## H2O(a) → OH(a) + H(a) on the Mo(110) surface with a preadsorbed iodine density of 6.2 atoms/nm², supercell area of 1.12 nm²
rev-vdW-DF2 results
O-H distance in the transition state (breaking bond): 1.22 Å
magnitude of the transition state's imaginary frequency (rigid slab): 1303 cm-1
net Bader charge on the adsorbate in the transition state: -0.38 e
zero-point correction to the forward barrier: -0.18 eV

## Langmuir-Hinshelwood step hfac* + CH3OH* → Hhfac* + CH3O* on Ir(100), Hhfac: hexafluoroacetylacetone (enol), hfac: hexafluoroacetylacetonate
rev-vdW-DF2 results
O-H distance in the transition state (breaking bond): 1.21 Å
O-H distance in the transition state (forming bond): 1.27 Å
magnitude of the transition state's imaginary frequency (rigid slab): 934 cm-1
net Bader charge on the adsorbate in the transition state: -1.24 e
zero-point correction to the forward barrier: -0.14 eV

## reaction H2O* + O* → 2 OH* on Si-terminated NbSi2(10-12) precovered with 13.7 O per nm², supercell area of 1.53 nm²
rev-vdW-DF2 results
remark: the layer has a lower arrangement that the search missed; the surface itself rearranges; the layer rearranges into a higher form than its reference, and a lower one may exist; may include a further rebuilding of the surface; the barrier may be too low, as DFT didn't follow the whole path
O-H distance in the transition state (breaking bond): 1.29 Å
H-O distance in the transition state (forming bond): 1.15 Å
magnitude of the transition state's imaginary frequency (rigid slab): 306 cm-1
net Bader charge on the adsorbate in the transition state: -1.65 e
zero-point correction to the forward barrier: -0.10 eV

## the reaction CH3OH* → CH3O* + H* on Ru(0001) precovered with 1.3 (Cp) per nm², 1.59 nm² cell
rev-vdW-DF2 results
O-H distance in the transition state (breaking bond): 1.41 Å
magnitude of the transition state's imaginary frequency (rigid slab): 1169 cm-1
net Bader charge on the adsorbate in the transition state: -0.40 e
zero-point correction to the forward barrier: -0.23 eV

## splitting of surface-bound COOH into surface-bound CO2 and one hydrogen adatom on the silicon/titanium-terminated (131) face of C54 TiSi2 (a-axis shortest, c-axis longest)
rev-vdW-DF2 results
O-H distance in the transition state (breaking bond): 1.25 Å
magnitude of the transition state's imaginary frequency (rigid slab): 1250 cm-1
net Bader charge on the adsorbate in the transition state: -1.53 e
zero-point correction to the forward barrier: -0.17 eV